## α-tin monoxide, Pd_i defect
DD-RSH-CAM results
nearest-neighbour distance dNN of Pd (neighbour: Sn), charge 0: 2.49 Å